We ran r2SCAN+D3(BJ) on SnTi3O8 (Immm, #71) (remark: doubtful: the cell and its end members may not have kept one structure) and found that its mixing energy relative to SnO2 and TiO2 in the P42/mnm structure is 27.24 meV per atom.